First-principles data

At the r2SCAN+rVV10 level, monoclinic Bi₂Sn₂Se₅ (C2/m, no. 12) shows an E_form of -0.42 eV per atom.